First-principles data

Q: What does PBE0@PBE give for a sheet of triclinic diphosphorus trisulfide in P-1, No. 2 (1 layer)?
A: The electron affinity is 2.66 eV.

Task: estimate the LDA result for a sheet of monoclinic ordered BiSbSe1.5Te1.5 in Cm, No. 8 (1 layer) (remark: doubtful).
Answer: electron affinity 4.87 eV

Task: estimate the PBEsol result for the rhombohedral sodium bismuth sulfide(11-20) surface in R-3m, No. 166 (6.0 Å film).
Answer: electron affinity 4.00 eV

Q: What does HSE06 give for the (100) surface of CrNbO4 in I-4m2 (3.9 Å film) (remark: doubtful: this k-mesh is coarse for a metal)?
A: The electron affinity is 3.96 eV.

Q: What does RPBE give for a sheet of monoclinic ordered Sn0.5Ge0.5Se0.5Te0.5 in Pm, No. 6 (1 layer) (remark: doubtful)?
A: The electron affinity is 3.24 eV.

Task: estimate the PBE+D3(BJ) result for the rhombohedral AsCd2Cl(11-20) surface in R3m, No. 160 (6.6 Å film).
Answer: electron affinity 3.81 eV

Q: What does PBEsol give for a sheet of phosphorus?
A: The electron affinity is 4.28 eV.

Q: What does PBE give for the (001) face of low cristobalite (silica) (7.1 Å film)?
A: The electron affinity is 4.62 eV.
Measurements on SiO2 (phase not stated) find an electron affinity of 0.9 eV.